{"formula": "AsNiSc2", "sg": "Amm2, no. 38", "xc": "r2SCAN", "formation energy [eV/atom]": -0.99}